Calculated properties

Within r2SCAN, monoclinic CsAuSeS in P2/m (4/4 SL) is found to have an electron effective mass m* of 0.59 mₑ.
hexagonal ScHBr₂ in P6₃/mmc was studied in vdW-DF-C09, where its electron effective mass m* equals 1.50 mₑ.
delafossite AgScO₂ was studied in HISS, where its electron effective mass m* equals 0.65 mₑ.
orthorhombic SrLiCuO₂ in Imma (1/1 SL) was studied in rSCAN, where its electron effective mass m* equals 0.90 mₑ.
monoclinic RuPS in P2₁/c was studied in r2SCAN, where its electron effective mass m* equals 1.10 mₑ.
Within PBEsol, tetragonal ordered GaP₀.₅As₀.₂₅Sb₀.₂₅ in I4̄ is found to have an electron effective mass m* of 0.06 mₑ.
Pb3SnTe4 in C2/m was studied in PBEsol (remark: doubtful), where its electron effective mass m* equals 0.12 mₑ.
rhombohedral Rb₂ZrI₃Br₃ in R3̄m (2/2 SL) was studied in HSE06 (remark: doubtful), where its electron effective mass m* equals 1.44 mₑ.
Within TM, tetragonal ordered ZnSe₀.₅S₀.₅ in P4̄m2 (2/2 SL) is found to have an electron effective mass m* of 0.14 mₑ.
orthorhombic ordered Zn₀.₅Cd₀.₅As₂ in F222 (1/1 SL) was studied in LDA (remark: doubtful), where its electron effective mass m* equals 0.08 mₑ.
Within LDA, orthorhombic In₃Ga₃P₄As₂ in C222 (1/1 SL) is found to have an electron effective mass m* of 0.04 mₑ.
Within HSE06, rock-salt CaO in Fm-3m is found to have an electron effective mass m* of 0.54 mₑ. As measured, CaO (phase not stated) has an electron mass of 0.68 m_e (700 to 800 K, polaron, Hall mobility).
rhombohedral ordered Cd₀.₇₅Mg₀.₂₅S in R3m was studied in r2SCAN, where its electron effective mass m* equals 0.19 mₑ.
Within PBEsol, chalcopyrite AIS (remark: doubtful: the gap is so narrow that the bands may be inverted) is found to have an electron effective mass m* of 0.06 mₑ.
tetragonal Sc₂SeSF₂ in P4mm (1/1 SL) was studied in WC, where its electron effective mass m* equals 0.47 mₑ.
Li3AgH4Se2S2 in P2 (2 + 2 superlattice) was studied in PBEsol, where its electron effective mass m* equals 0.40 mₑ.
Within GLLB-SC, monoclinic Ba₂HFI₂ in P2₁/m (2/2 SL) is found to have an electron effective mass m* of 0.58 mₑ.
CdHgC2N4 in R-3m (2 + 2 superlattice) was studied in MS-PBEl, where its electron effective mass m* equals 0.82 mₑ.
orthorhombic Rb₄CuAgP₂ in Amm2 (2/2 SL) was studied in PBEsol, where its electron effective mass m* equals 0.38 mₑ.
Within PBEsol, monoclinic Ge₄N₄SO in Cm is found to have an electron effective mass m* of 0.28 mₑ.
LaScAg2Cd2P4 in P3m1 (2 + 2 superlattice) was studied in BEEF-vdW (remark: doubtful), where its electron effective mass m* equals 0.65 mₑ.
SrCaMgH6 in P-3m1 (2 + 2 superlattice) was studied in LDA (remark: doubtful), where its electron effective mass m* equals 0.41 mₑ.
tetragonal BaLi₂O₂ in I4₁/amd was studied in PBEsol, where its electron effective mass m* equals 0.43 mₑ.
monoclinic B₄SbAsP₂ in Pm (1/1 SL) was studied in MGGAC, where its electron effective mass m* equals 0.29 mₑ.